First-principles data

crystal & space group & case & theory & remark & adsorption energy of H2O [eV] \\
\hline
BiScO3 & R-3, #148 & (0001)-oriented surface & r²SCAN & - & -0.48 \\
YPaO4 & C2/m, #12 & (001)-oriented surface & r²SCAN & - & -0.66 \\
Sc2Ti4GeO13 & Cm, #8 & (001)-oriented surface & r²SCAN & - & -1.32 \\
ZnSc3InGa4TiO15 & P2_1, #4 & (10-3)-oriented surface & r²SCAN & with the H2O split & -1.97 \\
CeTh7O16 & Fmmm, #69 & (110)-oriented surface & r²SCAN & with the H2O split & -0.85 \\
Mg3Nb2O8 & C2/m & (010) surface & r²SCAN & - & -1.27 \\
Y3BiO6 & P-1 & (001) surface & r²SCAN & with the H2O split & -1.07 \\
Tl2W2O7 & P21/c & (010) surface & r²SCAN & - & -0.64 \\
YBiO3 & R-3, #148 & (0001)-oriented surface & r²SCAN & with the H2O split & -0.55 \\
WSb2O6 & P2_1/c, #14 & (001)-oriented surface & r²SCAN & - & -0.66 \\
Cr3Sb5O16 & C2/c & (100) surface & r2SCAN+U & - & -0.68 \\
CeThTi6O16 & Cm, #8 & (110)-oriented surface & r²SCAN & - & -1.22 \\